First-principles data

diamond cubic Si, Be substitutional (Be_Si) by DFT-r2SCAN (remark: this charge state isn't settled) -> nearest-neighbour Be–Si distance, charge state 0 2.18 angstrom, distance of the Be atom from the lattice site, charge 0 0.03 angstrom
4H-SiC, Be atom occupying a C lattice site (Be_C), on the 2a site with 4 Si neighbours at a mean 1.89 Å by DD-RSH-CAM -> nearest-neighbour Be–Si distance, charge state +1 2.10 angstrom, distance of the Be atom from the lattice site, charge +1 0.03 angstrom, nearest-neighbour Be–Si distance, charge state 0 1.99 angstrom, distance of the Be atom from the lattice site, charge 0 0.08 angstrom, nearest-neighbour Be–Si distance, charge state -1 1.97 angstrom, distance of the Be atom from the lattice site, charge -1 0.07 angstrom